Relaxed structures from a DFT study of an ordered monolayer of the carboxylic acid C9H18O2 (R-COOH → RCOO* + ½ H2, R = octyl) on bare Re(0001)

They can include metastable forms, forms that only their symmetry keeps from distorting, and reference structures, such as a clean host or a free molecule. Many lattices were held, and may come from another functional. Learned potentials proposed many of the starting structures, and made any amorphous part.

A slab (9 C, 17 H, 2 O and 12 Re atoms), relaxed in rev-vdW-DF2 with the first 6 atoms held:
40
Lattice="0 4.7658 0 -4.1273 -2.3829 0 0 0 36" pbc="T T F"
Re -1.376 -0.794 1
Re -2.752 1.589 1
Re 0 1.589 1
Re -2.752 -1.589 3.226
Re -1.376 0.794 3.226
Re 0 3.177 3.226
Re -1.371 -0.787 5.521
Re -2.755 1.582 5.522
Re -0.022 1.601 5.551
Re -2.749 -1.588 7.565
Re -1.375 0.797 7.704
Re -0.001 3.177 7.703
O -1.251 1.005 9.825
O -0.125 2.969 9.829
C -0.799 2.051 10.408
H -2.189 2.694 11.83
C -1.177 2.24 11.856
H -0.095 4.078 12.147
H -1.308 1.246 12.314
C -0.247 3.123 12.68
H -3.378 0.265 12.75
H -1.803 -0.912 13.987
C -0.81 3.369 14.078
H -3.847 -1.954 14.501
H -1 2.398 14.574
C -4.047 1.835 14.982
H -3.061 1.343 15.092
H -1.523 0.165 16.245
C -0.537 4.439 16.362
H -0.75 3.455 16.823
H -3.582 -0.901 16.869
C -3.805 -1.888 17.319
H -2.825 2.38 17.453
H -1.305 1.212 18.541
C -0.34 0.691 18.683
H -0.594 -0.299 19.106
H -3.341 0.079 19.281
C -3.608 -0.915 19.678
H -2.666 -1.449 19.892
H -0.005 1.617 20.635

A slab (9 C, 17 H, 2 O and 12 Re atoms), relaxed in rev-vdW-DF2 with the first 6 atoms held:
40
Lattice="0 4.7658 0 -4.1273 -2.3829 0 0 0 36" pbc="T T F"
Re -1.376 -0.794 1
Re -2.752 1.589 1
Re 0 1.589 1
Re -2.752 -1.589 3.226
Re -1.376 0.794 3.226
Re 0 3.177 3.226
Re -1.371 -0.781 5.55
Re -2.764 1.582 5.52
Re -0.022 1.595 5.525
Re -2.764 -1.591 7.566
Re -1.389 0.792 7.706
Re -0.015 3.18 7.696
O -1.279 0.567 9.845
O -0.159 3.366 9.807
C -0.667 4.369 10.418
C -0.516 4.377 11.921
H -3.705 -0.83 11.991
H -3.781 1.351 12.151
H -1.402 3.87 12.351
H -1.269 1.566 12.483
C -0.334 0.984 12.562
C -4.029 -1.553 14.023
H -3.104 2.603 14.053
H -3.032 0.356 14.229
H -0.661 0.238 14.57
C -3.774 -0.253 14.78
H -0.574 2.734 14.809
H -2.347 -1.11 16.155
C -3.271 -0.502 16.203
H -2.273 1.4 16.457
H -4.007 -1.124 16.747
C -2.992 0.763 17.008
H -3.921 1.359 17.091
H -1.507 -0.108 18.309
C -2.445 0.469 18.406
H -1.481 2.396 18.731
H -3.151 -0.192 18.941
C -2.187 1.72 19.24
H -3.119 2.284 19.408
H -1.765 1.468 20.225

A slab (9 C, 17 H, 2 O and 12 Re atoms), relaxed in rev-vdW-DF2 with the first 6 atoms held:
40
Lattice="0 4.7658 0 -4.1273 -2.3829 0 0 0 36" pbc="T T F"
Re -1.376 -0.794 1
Re -2.752 1.589 1
Re 0 1.589 1
Re -2.752 -1.589 3.226
Re -1.376 0.794 3.226
Re 0 3.177 3.226
Re -1.373 -0.787 5.519
Re -2.756 1.583 5.52
Re -0.025 1.603 5.558
Re -2.742 3.172 7.567
Re -4.126 0.794 7.703
Re -1.375 0.794 7.703
O -1.142 0.943 9.827
O -0.009 2.903 9.825
C -0.476 1.866 10.41
C -0.165 1.69 11.874
H -3.312 -0.223 12.061
H -0.074 0.607 12.063
H -2.197 1.834 12.631
H -1.311 3.372 12.636
C -1.207 2.287 12.829
C -0.794 2.042 14.279
H -3.913 0.093 14.441
H -0.676 0.951 14.436
H -2.758 2.159 15.19
H -1.865 3.688 15.202
C -1.749 2.594 15.335
C -1.26 2.296 16.752
H -1.142 1.2 16.868
H -0.244 2.72 16.881
H -3.183 2.398 17.749
H -2.276 -0.849 17.775
C -2.164 2.818 17.868
H -1.513 1.377 19.337
C -1.63 2.475 19.259
H -0.611 2.891 19.365
H -3.528 2.55 20.335
H -2.62 -0.688 20.361
C -2.514 2.98 20.396
H -2.097 2.716 21.38

A slab (18 C, 34 H, 4 O and 28 Re atoms), relaxed in rev-vdW-DF2 with the first 14 atoms held:
84
Lattice="-6.8788 -7.1486 0 4.1273 -2.3829 0 0 0 36" pbc="T T F"
Re -2.752 -7.943 1
Re -4.127 -5.56 1
Re -1.376 -5.56 1
Re -2.752 -3.177 1
Re 0 -3.177 1
Re 2.751 -3.177 1
Re 1.376 -0.794 1
Re -5.503 -6.354 3.226
Re -2.751 -6.354 3.226
Re 0 -6.354 3.226
Re -1.376 -3.971 3.226
Re 1.376 -3.971 3.226
Re 0 -1.589 3.226
Re 2.752 -1.589 3.226
Re -2.769 -7.936 5.512
Re -1.404 -5.574 5.533
Re -2.786 -3.174 5.519
Re 2.727 -3.185 5.531
Re 1.344 -0.799 5.517
Re -4.13 -5.549 5.568
Re -0.006 -3.162 5.554
Re -4.13 -8.731 7.589
Re -5.544 -6.36 7.59
Re -1.395 -3.973 7.566
Re -2.791 -6.362 7.728
Re -0.021 -6.354 7.712
Re 1.358 -3.977 7.691
Re -0.004 -1.577 7.72
O 0.068 -6.563 9.846
O 1.196 -3.821 9.798
O 0.156 -1.809 9.84
O -2.981 -6.17 9.854
C -3.516 -5.167 10.448
C 0.749 -2.792 10.409
H 3.156 -2.674 11.494
H -4.417 -8.236 11.866
C 1.021 -2.719 11.881
C -3.473 -5.157 11.959
H -1.31 -5.049 11.985
C 2.43 -2.157 12.147
H -2.107 -3.486 12.221
H -3.558 -6.2 12.306
H -4.338 -4.59 12.341
H 0.964 -3.743 12.282
H 0.257 -2.101 12.377
C -2.159 -4.557 12.495
H -6.051 -7.06 13.34
C 2.804 -2.348 13.615
H -2.626 -7.897 13.821
H 2.742 -3.429 13.855
C -2.688 -8.988 14
C -2.033 -4.734 14.014
H 0.124 -4.659 14.042
H -2.12 -5.811 14.255
H 2.047 -1.863 14.26
H -0.646 -3.115 14.41
H -2.889 -4.245 14.52
C -0.72 -4.204 14.593
H -4.333 -6.837 15.285
C -6.492 -6.91 15.462
H 0.325 -0.857 15.62
H -5.067 -5.314 15.791
C -5.127 -6.412 15.93
H 1.629 -4.384 16.014
H -3.153 -8.859 16.108
C -0.532 -4.478 16.085
H -0.6 -5.568 16.267
H 0.861 -2.866 16.48
C 0.804 -3.963 16.623
H -1.363 -4.026 16.659
H -2.663 -6.66 17.256
C -4.838 -6.758 17.391
H -4.891 -7.856 17.515
H -3.425 -5.151 17.796
C -3.481 -6.249 17.87
H -5.64 -6.345 18.03
H -0.903 -1.771 18.001
C 1.048 -4.294 18.096
H 1.003 -5.39 18.232
C 2.389 -3.768 18.609
H 2.43 -2.668 18.559
H 0.225 -3.881 18.707
H -3.287 -6.523 18.919
H -1.559 -1.678 19.654

A slab (18 C, 34 H, 4 O and 28 Re atoms), relaxed in rev-vdW-DF2 with the first 14 atoms held:
84
Lattice="-6.8788 -7.1486 0 4.1273 -2.3829 0 0 0 36" pbc="T T F"
Re -2.752 -7.943 1
Re -4.127 -5.56 1
Re -1.376 -5.56 1
Re -2.752 -3.177 1
Re 0 -3.177 1
Re 2.751 -3.177 1
Re 1.376 -0.794 1
Re -5.503 -6.354 3.226
Re -2.751 -6.354 3.226
Re 0 -6.354 3.226
Re -1.376 -3.971 3.226
Re 1.376 -3.971 3.226
Re 0 -1.589 3.226
Re 2.752 -1.589 3.226
Re -4.132 -5.559 5.513
Re -1.404 -5.548 5.536
Re -2.757 -3.166 5.531
Re 2.73 -3.171 5.515
Re 1.373 -0.798 5.515
Re -2.786 -7.93 5.566
Re -0.016 -3.198 5.554
Re -5.505 -6.351 7.579
Re 0.009 -6.385 7.584
Re -0.016 -1.557 7.574
Re -2.739 -6.358 7.711
Re -1.369 -3.963 7.717
Re 1.358 -3.969 7.697
Re 2.732 -1.584 7.716
O -3.89 -8.6 9.829
O -2.484 -6.823 9.818
O -1.127 -3.902 9.842
O 1.131 -3.887 9.808
C -2.987 -7.864 10.366
C 0.012 -3.894 10.426
H -6.184 -7.001 11.456
H -4.643 -4.964 11.501
C -2.419 -8.356 11.672
C 0.046 -3.923 11.937
H 2.17 -3.586 12.02
H 0.053 -4.993 12.223
C -1.295 -7.518 12.268
H -0.903 -3.505 12.315
H 1.212 -2.141 12.341
H -3.247 -8.492 12.388
H -1.684 -6.52 12.544
C 1.267 -3.228 12.545
H -4.388 -6.797 13.175
C -4.814 -5.824 13.488
H -2.945 -4.728 13.47
C 1.404 -3.479 14.048
H -0.579 -0.836 14.06
H -5.613 -6.069 14.214
C -3.736 -5.006 14.195
H 1.412 -4.571 14.231
H 2.647 -1.769 14.535
H -0.049 -6.436 14.55
H 0.517 -3.087 14.584
C 2.674 -2.871 14.646
H -2.641 -6.682 15.012
C -3.115 -5.75 15.377
H -1.28 -4.602 15.471
H -3.921 -6.071 16.065
C 2.89 -3.228 16.117
H 0.916 -0.636 16.074
C -2.089 -4.929 16.155
H -1.237 -1.947 16.226
H -2.567 -4.002 16.525
H -2.69 -8.712 16.607
H 2.035 -2.862 16.717
C 0.065 -0.286 16.692
H -0.99 -6.606 16.962
C -1.48 -5.687 17.335
H 0.345 -4.5 17.482
H -2.293 -6.027 18.005
H -4.401 -7.606 18.118
C -0.478 -4.85 18.128
C 0.307 -0.682 18.149
H 0.315 -1.784 18.226
H -0.963 -3.959 18.559
C -5.267 -7.266 18.711
H -5.27 -6.163 18.691
H 3.584 -2.722 18.767
H -0.032 -5.423 18.957
H -5.103 -7.582 19.753

A slab (18 C, 34 H, 4 O and 28 Re atoms), relaxed in rev-vdW-DF2 with the first 14 atoms held:
84
Lattice="-6.8788 2.3829 0 -5.503 -4.7658 0 0 0 36" pbc="T T F"
Re -8.255 -3.177 1
Re -5.503 -3.177 1
Re -9.63 -0.794 1
Re -6.879 -0.794 1
Re -4.127 -0.794 1
Re -1.376 -0.794 1
Re -5.503 1.589 1
Re -6.879 -3.972 3.226
Re -11.006 -1.589 3.226
Re -8.255 -1.589 3.226
Re -5.503 -1.589 3.226
Re -2.752 -1.589 3.226
Re -6.879 0.794 3.226
Re -4.127 0.794 3.226
Re -8.243 -3.191 5.519
Re -5.511 -3.173 5.538
Re -9.626 -0.802 5.493
Re -4.129 -0.786 5.521
Re -1.363 -0.801 5.526
Re -6.865 -0.793 5.553
Re -5.506 1.564 5.576
Re -10.98 -1.581 7.582
Re -8.269 -1.57 7.595
Re -2.733 -1.588 7.592
Re -6.878 -3.969 7.68
Re -5.498 -1.615 7.671
Re -4.107 0.783 7.694
Re -6.872 0.796 7.758
O -6.745 -3.794 9.798
O -5.568 -1.863 9.78
O -4.286 0.881 9.815
O -6.544 0.874 9.888
C -6.098 -2.865 10.378
C -5.393 0.846 10.451
H -10.642 -1.152 11.578
H -4.033 -1.803 11.696
C -5.839 -2.973 11.852
C -5.329 0.79 11.969
C -4.346 -2.77 12.127
H -3.23 0.291 12.1
H -6.196 -3.953 12.201
H -9.065 -2.758 12.22
H -5.719 -0.2 12.267
H -6.428 -2.202 12.382
H -6.058 1.518 12.367
C -3.928 1.018 12.55
H -8.781 -0.839 13.324
H -2.3 -1.51 13.433
C -4.007 -2.816 13.608
C -9.417 -0.116 13.869
H -11.142 -1.424 14.028
C -3.869 0.93 14.083
H -4.645 -2.093 14.154
H -1.748 0.509 14.207
H -7.652 -2.544 14.3
H -4.196 -0.074 14.409
H -10.097 -3.129 14.528
C -7.975 -3.544 14.645
H -6.942 -0.507 15.097
H -7.362 1.205 15.166
C -9.058 -0.124 15.349
C -7.596 0.221 15.618
H -9.29 -1.117 15.779
H -2.833 -1.794 15.886
H -5.722 -3.993 16.228
C -7.852 -3.594 16.171
H -6.132 -2.281 16.278
H -2.646 0.174 16.542
H -8.566 -2.884 16.628
C -6.438 -3.271 16.666
H -5.119 -0.154 16.893
H -5.526 1.57 16.947
C -7.25 0.248 17.105
C -5.785 0.585 17.368
H -7.496 -0.732 17.551
H -7.902 0.98 17.613
C -6.295 -3.28 18.189
H -4.579 -1.936 18.327
H -11.023 -1.274 18.255
H -5.552 0.608 18.444
H -6.59 -4.27 18.58
H -7.013 -2.562 18.628
C -4.879 -2.942 18.66
H -4.801 -2.969 19.758

A slab (18 C, 34 H, 4 O and 28 Re atoms), relaxed in rev-vdW-DF2 with the first 14 atoms held:
84
Lattice="-6.8788 -7.1486 0 4.1273 -2.3829 0 0 0 36" pbc="T T F"
Re -2.752 -7.943 1
Re -4.127 -5.56 1
Re -1.376 -5.56 1
Re -2.752 -3.177 1
Re 0 -3.177 1
Re 2.751 -3.177 1
Re 1.376 -0.794 1
Re -5.503 -6.354 3.226
Re -2.751 -6.354 3.226
Re 0 -6.354 3.226
Re -1.376 -3.971 3.226
Re 1.376 -3.971 3.226
Re 0 -1.589 3.226
Re 2.752 -1.589 3.226
Re -4.122 -5.563 5.526
Re -1.394 -5.564 5.512
Re -2.763 -3.157 5.519
Re -0.009 -3.162 5.529
Re 1.361 -0.804 5.512
Re -2.778 -7.928 5.557
Re 2.728 -3.176 5.573
Re -0.011 -6.361 7.603
Re -5.528 -6.345 7.572
Re -1.37 -3.998 7.581
Re -4.139 -8.709 7.689
Re -2.763 -6.332 7.736
Re 1.362 -4.016 7.722
Re -0.007 -1.584 7.69
O -3.992 -8.521 9.835
O -2.916 -6.53 9.849
O 1.648 -4.167 9.841
O -0.218 -1.692 9.796
C -3.453 -7.534 10.438
C -1.329 -1.873 10.399
H -1.419 -3.426 11.806
C -1.274 -2.325 11.841
C -3.405 -7.553 11.945
H -1.245 -7.387 11.911
H 0.873 -2.344 11.902
H -3.573 -8.592 12.267
H -4.264 -6.969 12.327
H -2.062 -5.906 12.396
H 1.978 -4.306 12.378
C -2.09 -7.004 12.513
C 0.043 -2.001 12.543
H 0.159 -0.903 12.616
H -3.866 -4.829 13.931
H 0.11 -3.721 13.857
C 0.156 -2.617 13.938
C -1.898 -7.398 13.976
H 2.315 -2.498 14.018
H -1.944 -8.502 14.057
H -2.746 -7.023 14.582
C -0.583 -6.913 14.586
H -0.569 -5.806 14.611
H -0.713 -2.322 14.558
C 1.449 -2.21 14.645
H 1.49 -1.105 14.717
H -4.489 -6.19 15.951
C -4.483 -5.082 15.994
H -2.327 -4.854 15.992
H 1.628 -3.914 15.965
C 1.626 -2.809 16.039
H 3.781 -2.601 16.085
H -1.213 -7.19 16.637
C -3.186 -4.613 16.651
H -3.197 -3.509 16.74
H 0.755 -2.548 16.671
C 2.913 -2.343 16.723
H -3.968 -8.385 16.789
H -2.931 -6.332 17.932
C -2.956 -5.23 18.031
H -0.984 -1.652 18.042
H -0.794 -4.921 18.058
C 3.12 -2.932 18.118
H -5.719 -7.437 18.176
H -3.823 -5.006 18.68
C -1.673 -4.741 18.701
C -6.605 -7.2 18.788
H 2.247 -2.688 18.751
H -2.501 -8.489 18.923
H -1.721 -3.658 18.9
H -1.495 -5.248 19.663
H 0.418 -0.507 19.78

A slab (9 C, 17 H, 2 O and 16 Re atoms), relaxed in rev-vdW-DF2 with the first 8 atoms held:
44
Lattice="-2.7515 -4.7658 0 4.1273 -2.3829 0 0 0 36" pbc="T T F"
Re 1.376 -5.56 1
Re 0 -3.177 1
Re 2.751 -3.177 1
Re 1.376 -0.794 1
Re -1.376 -3.971 3.226
Re 1.376 -3.971 3.226
Re 0 -1.589 3.226
Re 2.752 -1.589 3.226
Re 1.349 -5.563 5.535
Re -0.036 -3.18 5.516
Re 2.732 -3.162 5.51
Re -1.38 -5.542 5.562
Re 1.37 -3.967 7.59
Re -0.03 -1.585 7.588
Re -1.379 -3.95 7.719
Re 2.718 -1.599 7.708
O -0.21 -6.2 9.832
O -1.17 -4.149 9.844
C -0.598 -5.134 10.429
H 1.854 -4.994 11.375
H 1.183 -3.381 11.652
C -0.255 -5.002 11.886
C 1.17 -4.422 12.027
H -0.288 -6.003 12.343
H -0.99 -4.357 12.392
H -0.352 -2.128 13.006
H 3.146 -2.906 13.363
C 1.658 -4.481 13.475
C 3.084 -3.965 13.677
H 1.603 -5.53 13.826
H 0.966 -3.915 14.128
H 1.555 -1.668 14.71
H -1.887 -4.859 15.103
C -0.572 -1.712 15.127
H -0.607 -2.779 15.423
C 0.832 -1.165 15.381
H 2.837 -3.579 15.792
H 0.679 -5.934 16.403
C 1.294 -1.322 16.831
H -0.071 -4.407 16.913
C -0.071 -5.496 17.083
H 1.292 -2.396 17.097
H 0.557 -0.844 17.502
H 0.267 -5.672 18.116

A slab (9 C, 17 H, 2 O and 16 Re atoms), relaxed in rev-vdW-DF2 with the first 8 atoms held:
44
Lattice="-2.7515 -4.7658 0 4.1273 -2.3829 0 0 0 36" pbc="T T F"
Re 1.376 -5.56 1
Re 0 -3.177 1
Re 2.751 -3.177 1
Re 1.376 -0.794 1
Re -1.376 -3.971 3.226
Re 1.376 -3.971 3.226
Re 0 -1.589 3.226
Re 2.752 -1.589 3.226
Re -1.373 -5.56 5.515
Re 1.353 -5.548 5.515
Re 0.008 -3.181 5.53
Re 2.726 -3.162 5.548
Re -1.386 -3.972 7.588
Re -0.019 -1.583 7.572
Re -0.004 -6.348 7.708
Re 1.374 -3.962 7.729
O 2.666 -1.803 9.821
O 1.342 -3.64 9.854
C 1.884 -2.625 10.416
H 0.519 -0.473 11.372
H -0.528 -5.036 11.757
C 1.55 -2.321 11.856
H 0.666 -2.915 12.137
C 1.314 -0.817 12.062
H 2.385 -2.664 12.495
H 1.316 -5.754 13.025
C -1.813 -5.238 13.5
H -1.112 -3.191 13.459
C -2.036 -3.741 13.724
H 0.022 -1.024 13.789
H -1.024 -5.598 14.188
H 0.705 -3.911 14.738
C 1.699 -5.79 15.164
H 2.411 -3.745 15.163
H 0.774 -6.34 15.424
C 1.486 -4.298 15.421
H -1.651 -3.789 15.853
H 0.16 -2.056 16.438
C 1.1 -3.981 16.867
H 1.854 -1.937 16.959
H 0.169 -4.523 17.12
C 0.912 -2.486 17.121
H 1.876 -4.38 17.546
H 0.584 -2.285 18.153

A slab (9 C, 17 H, 2 O and 16 Re atoms), relaxed in rev-vdW-DF2 with the first 8 atoms held:
44
Lattice="2.7515 4.7658 0 -5.503 0 0 0 0 36" pbc="T T F"
Re -2.751 1.589 1
Re 0 1.589 1
Re -1.376 3.971 1
Re 1.376 3.971 1
Re -4.127 0.794 3.226
Re -1.376 0.794 3.226
Re -2.751 3.177 3.226
Re 0 3.177 3.226
Re -2.774 1.576 5.526
Re 0.003 1.591 5.515
Re -1.37 3.974 5.548
Re 1.352 3.958 5.528
Re -1.353 0.808 7.576
Re -2.768 3.166 7.587
Re -4.13 0.779 7.705
Re -0.013 3.185 7.715
O -3.902 0.651 9.823
O 0.026 3.482 9.844
C -0.363 4.577 10.384
H -2.688 2.301 11.371
H -1.427 0.078 11.599
C -2.523 0.18 11.725
C -2.873 1.589 12.198
H -3.957 1.657 12.41
H -0.051 4.176 12.467
H -2.325 4.134 13.118
H -0.984 1.977 13.17
C -2.063 2.006 13.424
C -2.427 3.398 13.94
H -2.2 1.268 14.238
H -3.499 3.415 14.223
H -0.511 3.839 14.844
H -4.609 1.209 14.86
C -1.581 3.843 15.132
C -4.707 0.459 15.669
H -1.673 3.097 15.945
H -0.275 0.463 15.954
H -2.797 0.892 16.588
H 1.35 3.044 16.621
C -3.868 0.894 16.871
C 1.244 2.273 17.402
H -3.969 0.142 17.676
H 0.193 2.285 17.735
H -3.633 2.574 18.258

A slab (9 C, 17 H, 2 O and 16 Re atoms), relaxed in rev-vdW-DF2 with the first 8 atoms held:
44
Lattice="-2.7515 -4.7658 0 4.1273 -2.3829 0 0 0 36" pbc="T T F"
Re 1.376 -5.56 1
Re 0 -3.177 1
Re 2.751 -3.177 1
Re 1.376 -0.794 1
Re -1.376 -3.971 3.226
Re 1.376 -3.971 3.226
Re 0 -1.589 3.226
Re 2.752 -1.589 3.226
Re 1.373 -5.556 5.519
Re -0.027 -3.162 5.518
Re 2.75 -3.175 5.52
Re -1.407 -5.54 5.553
Re -0.002 -6.351 7.576
Re 1.381 -3.974 7.591
Re -1.371 -3.969 7.719
Re 0.001 -1.586 7.716
O -1.24 -4.33 9.833
O 0.303 -1.478 9.821
C 1.052 -0.618 10.4
H 1.736 -3.019 11.423
C 1.493 -0.908 11.816
H -0.199 -5.368 11.883
C 1.312 -2.373 12.217
H 0.234 -2.616 12.253
H -1.806 -5 12.503
H 2.07 -4.828 13.156
C 1.98 -2.705 13.549
H 3.067 -2.506 13.476
C 1.759 -4.155 13.981
H 0.676 -4.332 14.128
H 1.606 -2.026 14.341
H -1.617 -4.288 14.913
H -0.527 -2.012 15.092
C 2.514 -4.533 15.255
C -1.881 -3.58 15.724
H 1.162 -6.095 15.9
H 2.241 -3.828 16.066
H 1.571 -1.356 16.696
H -0.028 -3.854 16.804
C -1.113 -3.959 16.991
C -1.42 -5.376 17.474
H 0.262 -0.723 17.717
H -1.354 -3.234 17.791
H -0.841 -5.635 18.374
